r²SCAN predicts that cubic CuPdZrSc in F-43m has a plasma frequency of 3.98 eV, a rms Fermi velocity of 3.58 ×10⁵ m/s and a resistivity times mean free path of 11.8 ×10⁻¹⁶ Ω m².
r²SCAN gives tetragonal Co4FeMn3 in P4/mmm a plasma frequency of 4.02 eV, a rms Fermi velocity of 3.40 ×10⁵ m/s, a resistivity times mean free path of 12.4 ×10⁻¹⁶ Ω m², a lowest plasma frequency of 4.01 eV, a highest plasma frequency of 4.05 eV and a resistivity times mean free path along best axis of 11.8 ×10⁻¹⁶ Ω m².
r²SCAN+rVV10 gives tetragonal ZnLa4Se3 in I4/mmm a plasma frequency of 2.23 eV, a rms Fermi velocity of 3.44 ×10⁵ m/s, a resistivity times mean free path of 36.6 ×10⁻¹⁶ Ω m², a lowest plasma frequency of 2.08 eV, a highest plasma frequency of 2.50 eV and a resistivity times mean free path along best axis of 26.9 ×10⁻¹⁶ Ω m².
r²SCAN predicts that tetragonal Rh2YGe2 in I4/mmm has a plasma frequency of 4.02 eV, a rms Fermi velocity of 4.59 ×10⁵ m/s, a resistivity times mean free path of 16.3 ×10⁻¹⁶ Ω m², a lowest plasma frequency of 3.40 eV, a highest plasma frequency of 5.04 eV and a resistivity times mean free path along best axis of 11.4 ×10⁻¹⁶ Ω m².
r²SCAN gives tetragonal GaZn2NiBa in P4/mmm a plasma frequency of 3.55 eV, a rms Fermi velocity of 4.37 ×10⁵ m/s, a resistivity times mean free path of 19.0 ×10⁻¹⁶ Ω m², a lowest plasma frequency of 3.26 eV, a highest plasma frequency of 4.05 eV and a resistivity times mean free path along best axis of 14.6 ×10⁻¹⁶ Ω m².
r²SCAN gives trigonal Al2ErGe2 in P-3m1 a plasma frequency of 5.01 eV, a rms Fermi velocity of 8.64 ×10⁵ m/s, a resistivity times mean free path of 17.8 ×10⁻¹⁶ Ω m², a lowest plasma frequency of 1.84 eV, a highest plasma frequency of 6.00 eV and a resistivity times mean free path along best axis of 12.7 ×10⁻¹⁶ Ω m².
r²SCAN gives hexagonal In3AgPt2La3 in P-62m a plasma frequency of 3.32 eV, a rms Fermi velocity of 4.74 ×10⁵ m/s, a resistivity times mean free path of 23.3 ×10⁻¹⁶ Ω m², a lowest plasma frequency of 2.23 eV, a highest plasma frequency of 4.81 eV and a resistivity times mean free path along best axis of 11.5 ×10⁻¹⁶ Ω m².
r²SCAN predicts that orthorhombic Ga3MgLa in Cmcm has a plasma frequency of 3.72 eV, a rms Fermi velocity of 5.03 ×10⁵ m/s, a resistivity times mean free path of 19.3 ×10⁻¹⁶ Ω m², a lowest plasma frequency of 2.51 eV, a highest plasma frequency of 4.29 eV and a resistivity times mean free path along best axis of 15.4 ×10⁻¹⁶ Ω m².